Calculated properties

| Formula | Symmetry | System | Functional | Remark | Result |
|---|---|---|---|---|---|
| wurtzite aluminium nitride | P63mc, #186 | Sn-for-Al substitution (SnAl), charge 0, spin 1/2, about Cs symmetry, nucleus: N with 3 Al at 1.85 to 1.88 Å and 1 Sn at 2.16 Å, 2.16 Å from the atom with the most spin, mean of 3 alike | r²SCAN on HSE06 geometries | this charge is never the stable one; in a test radical the isotropic part was over 25% off the all-electron value | isotropic ¹⁴N hyperfine coupling a 72.1 MHz; axial ¹⁴N hyperfine coupling b (A∥ = a + 2b) 7.35 MHz |
| wurtzite GaN | P63mc | Ge on Ga's site next to a vacancy of N, charge +1, spin 1/2, about C3v symmetry, nucleus: N with 4 Ga at 1.94 to 1.95 Å, 4.93 Å from the atom with the most spin, mean of 3 alike | DD-PBE0 on HSE06 geometries | - | isotropic ¹⁴N hyperfine coupling a 15.2 MHz; axial ¹⁴N hyperfine coupling b (A∥ = a + 2b) 1.91 MHz; quadrupole coupling eQVzz/h of ¹⁴N 0.42 MHz; net spin on the atom (in its Voronoi cell) 0.041 electrons |